DFT results

Cd5PbSe6 (R3), neutral native Se interstitial (Se(i)), 24-atom simulation cell | HSE06 | calculated widest gap near the Fermi level 1.329 eV | calculated gap between filled and empty levels 1.329 eV
P3Sr (C2/m) | OFR2 | reflectance at 589 nm 36.15 % | refractive index at 589 nm 3.861 | extinction coefficient at 589 nm 0.747 | refractive index at 193 nm 1.751 | extinction coefficient at 193 nm 2.396
Co8In (I4/mmm), (001) face, slab thickness = 3.6 Å | PBEsol+DMFT | largest lasting moment of a d shell in the paramagnet 1.241 μB | largest instantaneous moment of a d shell 1.747 μB | mass enhancement of the quasiparticles 3.731
Au4InSbSn2 (Pmm2) | PBEsol | density of states within about 0.4 eV of the Fermi level 0.416 states/eV per atom | highest zone-centre vibration of the computed cell 134.3 cm⁻¹
Sn4Si4C3Ge5 (P1), Ga substituting for Si (site 1 of 4), 1 in 8 | PBEsol (remark: doubtful: it relaxed to a cell whose proportions differ from the given one's by over 8%) | substitution energy -0.28 eV
Al4CuMo (P4/mmm), (101) face, slab thickness = 16.9 Å | r2SCAN | mean distance to the nearest neighbour 2.490 Å | distance between the film's outermost nuclei 14.89 Å | shortest distance between two atoms 2.403 Å
Fe8MgTa3 (P3m1), neutral vacant Ta site (Va(Ta)) (next to 12 Fe, 3 Mg and 1 Ta), 36-atom simulation cell | PBEsol | density of states within about 0.4 eV of the Fermi level 1.213 states/eV per atom | spin polarisation near the Fermi level -4.72 % | largest spin moment on one atom 1.064 μB
BeZnTe2 (Pmc21), neutral Zn-on-Te antisite (site 1 of 2), 32-atom cell, from the pure elements | SCAN+rVV10 (remark: doubtful: it includes the strain energy of another functional's geometry) | defect formation energy 4.17 eV
Ge3Pd3Ti2W (Amm2), neutral vacant Pd site (Va(Pd)) (site 1 of 2), 36-site supercell, all Δμ = 0 relative to the elemental phases | r2SCAN | defect formation energy 1.27 eV
MgNbPt2 (P4/mmm) | HSE06 (remark: doubtful) | mean Fermi velocity 7.217 10⁵ m/s
PtBr3 (platinum(III) bromide) (C2/c) | PBEsol | energy of formation -0.43 eV/atom; vs lab value: PtBr3 (R-3): formation enthalpy = -0.3133 eV/atom (298 K)
CaNi4Sn6 (I-42m), (001) face, slab thickness = 4.7 Å | r2SCAN | surface energy 0.83 J/m2